First-principles data

- tetragonal CmFePO in P4/nmm: r²SCAN Cm 6d electron count per atom (filled states) 1.5, band center ε_6d − E<sub>F</sub> of occupied Cm states -4.65 eV, Cm 5f electron count per atom (filled states) 7.1, band center ε_5f − E<sub>F</sub> of occupied Cm states -2.91 eV, number of electrons in occupied 3d states per Fe atom 6.8, E<sub>F</sub>-referenced center of mass of the occupied Fe 3d partial DOS -2.96 eV
- Ba2AlSi in Amm2: r²SCAN elastic constant C<sub>44</sub> 18.1 GPa, elastic constant C<sub>55</sub> 10.9 GPa, elastic constant C<sub>66</sub> 30.6 GPa